Relaxed structures from a DFT study of Ni(CH3)Cl adsorbed on Al-terminated Ni2Al3(10-11)

They can include metastable forms and reference structures, such as a clean host or a free molecule. Learned potentials proposed many of the starting structures, and made any amorphous part.

A slab (Al60CClH3Ni31), relaxed in rev-vdW-DF2 with the first 50 atoms held:
96
Lattice="11.7163 0 0 -5.5533 10.3166 0 0 0 25" pbc="T T F"
Al 5.361 1.13 6
Al 1.908 3.193 6
Al -1.546 5.256 6
Al 6.716 7.32 6
Al 3.262 9.383 6
Al 2.685 0.572 6.107
Al 8.154 1.882 6.054
Al -0.769 2.635 6.107
Al 4.7 3.946 6.054
Al 7.493 4.698 6.107
Al 1.246 6.009 6.054
Al 4.039 6.762 6.107
Al -2.208 8.072 6.054
Al 0.585 8.825 6.107
Al 6.055 10.136 6.054
Ni 9.837 0.777 7.418
Ni 6.383 2.841 7.418
Ni 2.929 4.904 7.418
Ni -0.524 6.967 7.418
Ni -3.978 9.031 7.418
Ni 7.162 0.221 7.528
Ni 3.708 2.284 7.528
Ni 0.254 4.348 7.528
Ni -3.2 6.411 7.528
Ni 5.063 8.474 7.528
Al 2.598 0.427 8.839
Al -0.856 2.49 8.839
Al 7.407 4.553 8.839
Al 3.953 6.617 8.839
Al 0.499 8.68 8.839
Al 5.391 1.179 8.892
Al 8.184 1.932 8.946
Al 1.937 3.243 8.892
Al 4.73 3.995 8.946
Al -1.517 5.306 8.892
Al 1.276 6.059 8.946
Al 6.746 7.369 8.892
Al -2.178 8.122 8.946
Al 3.292 9.433 8.892
Al 6.085 10.185 8.946
Ni 7.074 0.074 10.257
Ni 3.62 2.138 10.257
Ni 0.166 4.201 10.257
Ni -3.287 6.264 10.257
Ni 4.975 8.328 10.257
Ni 0.945 1.582 10.366
Ni 9.207 3.645 10.366
Ni 5.753 5.708 10.366
Ni 2.299 7.771 10.366
Ni -1.155 9.835 10.366
Al 8.105 1.808 11.639
Al 4.645 3.865 11.632
Al 1.202 5.922 11.632
Al -2.25 7.994 11.639
Al 2.613 0.444 11.701
Al -0.847 2.511 11.701
Al 7.412 4.575 11.711
Al 6.802 7.41 11.741
Al 0.516 8.695 11.711
Al 3.301 9.502 11.741
Al 5.995 10.036 11.694
Al 5.413 1.218 11.776
Al 1.959 3.279 11.765
Al -1.493 5.343 11.776
Al 3.996 6.689 11.787
Ni 9.928 0.871 13.25
Ni 0.843 1.411 13.209
Ni 9.076 3.475 13.201
Ni 5.612 5.511 13.197
Ni 2.192 7.554 13.197
Ni -3.939 9.155 13.25
Ni -1.242 9.639 13.201
Ni 6.459 2.901 13.271
Ni 2.971 4.973 13.254
Ni -0.507 7.062 13.271
Al 2.76 0.636 14.448
Al 8.031 1.534 14.403
Al -0.748 2.732 14.448
Al 4.544 3.631 14.389
Al 7.494 4.829 14.447
Al 1.044 5.722 14.389
Al 6.514 7.421 14.375
Al -2.455 7.799 14.403
Al 0.7 8.888 14.447
Al 3.447 9.253 14.375
Al 5.395 1.081 14.483
Al 1.898 3.177 14.471
Al -1.606 5.263 14.483
Al 6.027 10.089 14.705
Al 3.935 6.587 14.778
Ni 4.981 8.337 15.921
C 3.92 6.562 16.844
Cl 6.045 10.119 17.029
H 4.406 5.629 17.169
H 2.867 6.551 17.17
H 4.392 7.351 17.495

A slab (Al60CClH3Ni31), relaxed in rev-vdW-DF2 with the first 50 atoms held:
96
Lattice="11.7163 0 0 -5.5533 10.3166 0 0 0 25" pbc="T T F"
Al 5.361 1.13 6
Al 1.908 3.193 6
Al -1.546 5.256 6
Al 6.716 7.32 6
Al 3.262 9.383 6
Al 2.685 0.572 6.107
Al 8.154 1.882 6.054
Al -0.769 2.635 6.107
Al 4.7 3.946 6.054
Al 7.493 4.698 6.107
Al 1.246 6.009 6.054
Al 4.039 6.762 6.107
Al -2.208 8.072 6.054
Al 0.585 8.825 6.107
Al 6.055 10.136 6.054
Ni 9.837 0.777 7.418
Ni 6.383 2.841 7.418
Ni 2.929 4.904 7.418
Ni -0.524 6.967 7.418
Ni -3.978 9.031 7.418
Ni 7.162 0.221 7.528
Ni 3.708 2.284 7.528
Ni 0.254 4.348 7.528
Ni -3.2 6.411 7.528
Ni 5.063 8.474 7.528
Al 2.598 0.427 8.839
Al -0.856 2.49 8.839
Al 7.407 4.553 8.839
Al 3.953 6.617 8.839
Al 0.499 8.68 8.839
Al 5.391 1.179 8.892
Al 8.184 1.932 8.946
Al 1.937 3.243 8.892
Al 4.73 3.995 8.946
Al -1.517 5.306 8.892
Al 1.276 6.059 8.946
Al 6.746 7.369 8.892
Al -2.178 8.122 8.946
Al 3.292 9.433 8.892
Al 6.085 10.185 8.946
Ni 7.074 0.074 10.257
Ni 3.62 2.138 10.257
Ni 0.166 4.201 10.257
Ni -3.287 6.264 10.257
Ni 4.975 8.328 10.257
Ni 0.945 1.582 10.366
Ni 9.207 3.645 10.366
Ni 5.753 5.708 10.366
Ni 2.299 7.771 10.366
Ni -1.155 9.835 10.366
Al 8.1 1.791 11.633
Al 4.648 3.859 11.644
Al 1.179 5.929 11.631
Al 6.022 10.035 11.645
Al 2.6 0.438 11.711
Al -0.847 2.495 11.687
Al 7.426 4.586 11.727
Al 3.951 6.618 11.68
Al -2.274 7.971 11.683
Al 0.508 8.697 11.691
Al 5.413 1.221 11.762
Al 1.957 3.285 11.76
Al -1.494 5.332 11.806
Al 6.759 7.396 11.843
Al 3.323 9.47 11.766
Ni 9.097 3.445 13.145
Ni 0.825 1.421 13.186
Ni 5.647 5.531 13.191
Ni -0.474 7.075 13.231
Ni 2.196 7.591 13.167
Ni -1.253 9.67 13.174
Ni 9.9 0.854 13.257
Ni 6.425 2.915 13.268
Ni 2.949 4.99 13.258
Ni -3.908 9.094 13.304
Al 8.009 1.615 14.41
Al -0.75 2.746 14.432
Al 4.538 3.711 14.423
Al 1.035 5.752 14.401
Al 4.079 6.828 14.395
Al 0.638 8.88 14.444
Al 5.922 9.87 14.412
Al 2.701 0.63 14.464
Al 5.34 1.117 14.462
Al 1.889 3.184 14.459
Al 7.513 4.687 14.502
Al -1.636 5.296 14.543
Al 3.277 9.355 14.468
Al -2.231 7.969 14.608
Al 6.716 7.292 14.691
Ni -3.309 6.305 15.939
H 5.644 6.528 16.898
C 6.651 6.972 16.86
Cl -1.975 8.048 16.888
H 6.626 7.971 17.32
H 7.26 6.328 17.55

A slab (Al60CClH3Ni31), relaxed in rev-vdW-DF2 with the first 50 atoms held:
96
Lattice="11.7163 0 0 -5.5533 10.3166 0 0 0 25" pbc="T T F"
Al 5.361 1.13 6
Al 1.908 3.193 6
Al -1.546 5.256 6
Al 6.716 7.32 6
Al 3.262 9.383 6
Al 2.685 0.572 6.107
Al 8.154 1.882 6.054
Al -0.769 2.635 6.107
Al 4.7 3.946 6.054
Al 7.493 4.698 6.107
Al 1.246 6.009 6.054
Al 4.039 6.762 6.107
Al -2.208 8.072 6.054
Al 0.585 8.825 6.107
Al 6.055 10.136 6.054
Ni 9.837 0.777 7.418
Ni 6.383 2.841 7.418
Ni 2.929 4.904 7.418
Ni -0.524 6.967 7.418
Ni -3.978 9.031 7.418
Ni 7.162 0.221 7.528
Ni 3.708 2.284 7.528
Ni 0.254 4.348 7.528
Ni -3.2 6.411 7.528
Ni 5.063 8.474 7.528
Al 2.598 0.427 8.839
Al -0.856 2.49 8.839
Al 7.407 4.553 8.839
Al 3.953 6.617 8.839
Al 0.499 8.68 8.839
Al 5.391 1.179 8.892
Al 8.184 1.932 8.946
Al 1.937 3.243 8.892
Al 4.73 3.995 8.946
Al -1.517 5.306 8.892
Al 1.276 6.059 8.946
Al 6.746 7.369 8.892
Al -2.178 8.122 8.946
Al 3.292 9.433 8.892
Al 6.085 10.185 8.946
Ni 7.074 0.074 10.257
Ni 3.62 2.138 10.257
Ni 0.166 4.201 10.257
Ni -3.287 6.264 10.257
Ni 4.975 8.328 10.257
Ni 0.945 1.582 10.366
Ni 9.207 3.645 10.366
Ni 5.753 5.708 10.366
Ni 2.299 7.771 10.366
Ni -1.155 9.835 10.366
Al 4.648 3.871 11.64
Al 6.011 10.053 11.636
Al 2.6 0.433 11.69
Al 8.105 1.798 11.652
Al -0.833 2.524 11.725
Al 7.424 4.583 11.717
Al 1.166 5.912 11.714
Al 3.957 6.619 11.693
Al -2.249 7.961 11.696
Al 0.516 8.71 11.729
Al 5.413 1.232 11.756
Al 1.975 3.284 11.758
Al -1.495 5.35 11.772
Al 6.765 7.42 11.76
Al 3.326 9.472 11.762
Ni 0.824 1.385 13.187
Ni 9.11 3.475 13.194
Ni 5.644 5.511 13.191
Ni -0.467 7.055 13.219
Ni 2.219 7.609 13.161
Ni -1.26 9.691 13.161
Ni 9.894 0.858 13.269
Ni 6.427 2.936 13.268
Ni 2.942 5.027 13.312
Ni -3.886 9.105 13.291
Al 2.753 0.73 14.413
Al 5.41 1.083 14.445
Al 8.024 1.671 14.447
Al 1.777 3.256 14.431
Al 4.48 3.638 14.404
Al 4.151 6.902 14.41
Al 6.82 7.248 14.445
Al 5.882 9.796 14.398
Al -0.765 2.663 14.507
Al 7.544 4.737 14.487
Al -1.503 5.256 14.473
Al 0.566 8.799 14.537
Al 3.189 9.403 14.452
Al -2.279 8.025 14.685
Al 1.295 5.979 14.794
Ni -0.515 6.968 15.818
C 1.284 6.207 16.87
Cl -1.951 8.371 16.979
H 2.141 6.842 17.143
H 1.471 5.177 17.208
H 0.448 6.561 17.523

A slab (Al60CClH3Ni31), relaxed in rev-vdW-DF2 with the first 50 atoms held:
96
Lattice="11.7163 0 0 -5.5533 10.3166 0 0 0 25" pbc="T T F"
Al 5.361 1.13 6
Al 1.908 3.193 6
Al -1.546 5.256 6
Al 6.716 7.32 6
Al 3.262 9.383 6
Al 2.685 0.572 6.107
Al 8.154 1.882 6.054
Al -0.769 2.635 6.107
Al 4.7 3.946 6.054
Al 7.493 4.698 6.107
Al 1.246 6.009 6.054
Al 4.039 6.762 6.107
Al -2.208 8.072 6.054
Al 0.585 8.825 6.107
Al 6.055 10.136 6.054
Ni 9.837 0.777 7.418
Ni 6.383 2.841 7.418
Ni 2.929 4.904 7.418
Ni -0.524 6.967 7.418
Ni -3.978 9.031 7.418
Ni 7.162 0.221 7.528
Ni 3.708 2.284 7.528
Ni 0.254 4.348 7.528
Ni -3.2 6.411 7.528
Ni 5.063 8.474 7.528
Al 2.598 0.427 8.839
Al -0.856 2.49 8.839
Al 7.407 4.553 8.839
Al 3.953 6.617 8.839
Al 0.499 8.68 8.839
Al 5.391 1.179 8.892
Al 8.184 1.932 8.946
Al 1.937 3.243 8.892
Al 4.73 3.995 8.946
Al -1.517 5.306 8.892
Al 1.276 6.059 8.946
Al 6.746 7.369 8.892
Al -2.178 8.122 8.946
Al 3.292 9.433 8.892
Al 6.085 10.185 8.946
Ni 7.074 0.074 10.257
Ni 3.62 2.138 10.257
Ni 0.166 4.201 10.257
Ni -3.287 6.264 10.257
Ni 4.975 8.328 10.257
Ni 0.945 1.582 10.366
Ni 9.207 3.645 10.366
Ni 5.753 5.708 10.366
Ni 2.299 7.771 10.366
Ni -1.155 9.835 10.366
Al 4.663 3.853 11.646
Al 1.19 5.922 11.629
Al -2.257 7.984 11.643
Al 5.991 10.055 11.635
Al 2.6 0.433 11.685
Al 8.089 1.777 11.708
Al -0.853 2.501 11.687
Al 7.413 4.563 11.714
Al 3.963 6.628 11.689
Al 0.526 8.723 11.741
Al 5.408 1.224 11.792
Al 1.963 3.283 11.767
Al -1.498 5.341 11.771
Al 6.769 7.412 11.76
Al 3.321 9.463 11.793
Ni 2.184 7.569 13.149
Ni 9.881 0.895 13.243
Ni 0.849 1.399 13.162
Ni 9.106 3.472 13.205
Ni 5.635 5.554 13.181
Ni -1.26 9.658 13.185
Ni 6.462 2.902 13.303
Ni 2.998 4.984 13.252
Ni -0.483 7.041 13.273
Ni -3.96 9.121 13.26
Al 2.729 0.621 14.416
Al -0.679 2.72 14.418
Al 4.585 3.692 14.418
Al 1.094 5.713 14.398
Al 4.054 6.875 14.434
Al -2.372 7.842 14.423
Al 5.841 9.891 14.407
Al 1.967 3.145 14.467
Al 7.504 4.769 14.463
Al -1.579 5.254 14.473
Al 6.691 7.32 14.459
Al 0.593 8.792 14.54
Al 3.157 9.432 14.505
Al 5.395 1.089 14.559
Al 8.144 1.812 14.719
Ni 7.093 0.119 15.935
C 8.31 1.717 16.807
Cl 5.135 0.845 16.929
H 9.401 1.87 16.887
H 7.783 2.568 17.265
H 8.121 0.845 17.481
